Crystal	Symmetry	Case	Functional	Remark	Result
rhombohedral Ti4CrN5	R-3m, No. 166	-	GGA-PBEsol	-	mean density of states in a window of roughly ±0.2 eV centred on E_F 0.408 states/eV per atom; spin polarisation near the Fermi level -3.13 %; highest spin moment of any atom 1.857 μB
hexagonal MnPtGe	P6_3/mmc, No. 194	-	r²SCAN	-	lowest zone-center optical phonon frequency (negative if imaginary) -78.97 1/cm
Al3B3N3SbP2	P31m	+1.5% biaxial strain in the (0001) plane	GW (G0W0 from HSE06)	-	strong-absorption onset (α = 10 μm⁻¹) 3.642 eV; spectral reflectance at 589 nm 22.63 %; index of refraction at 589 nm 2.814; imaginary part of the refractive index at 589 nm 0.027; index of refraction at 193 nm 2.647; imaginary part of the refractive index at 193 nm 1.714
orthorhombic rubidium uranate (Rb2UO4)	Cmmm, No. 65	-	GGA-PBEsol	without LO-TO splitting	top zone-centre optical mode 694 1/cm
monoclinic WMo2S3Se3	Cm, No. 8	-	PET-MAD-S 1.6 (machine-learned potential)	doubtful: it includes the strain energy of another functional's geometry	formation energy per atom -0.8 eV per atom
Cu8Sn3	C2/m	-	MS0	doubtful: it includes the strain energy of another functional's geometry	formation energy per atom 0.0 eV per atom
monoclinic SnHg5Se5Te	P2/m, No. 10	pressure: 3 GPa	r²SCAN	-	mean density of states in a window of roughly ±0.4 eV centred on E_F 0.282 states/eV per atom
tetragonal ordered Ba0.5Sr0.5TiO3	P4/mmm, No. 123	(001)-plane biaxial strain: +1.6%	GGA-PBEsol	-	strain energy per atom 6.534 meV atom⁻¹; mean in-plane normal stress in the tension-positive convention 5.478 GPa
tetragonal VCo6Ge	P4/mmm, No. 123	(001)-plane biaxial strain: -1%	r²SCAN	doubtful	total magnetic moment per atom 0.8 μ_B/atom
AgNiRhCl6	P-31m	-	PBEsol+DMFT	-	highest long-lived on-site d-electron moment in the paramagnetic (PM) phase 1.872 μB; largest instantaneous d-shell moment m_inst 1.907 μB
tetragonal Y4Pt4GaSn	P4/mnc, No. 128	-	PET-OMAD-S (machine-learned potential)	-	Voigt–Reuss–Hill shear modulus 31.33 GPa; polycrystalline Young's modulus (Hill) 85.40 GPa; highest Γ-point phonon frequency of the simulation cell 199.9 1/cm; total-energy difference E − E(ordered P4/m) -0.912 meV atom⁻¹; ν_H 0.363; longitudinal sound speed in the polycrystalline material 3.723 km/s
trigonal LaLuAl2O6	P-3m1, No. 164	-	MACE-MPA-0 (machine-learned potential)	without LO-TO splitting	top zone-centre optical mode 831 1/cm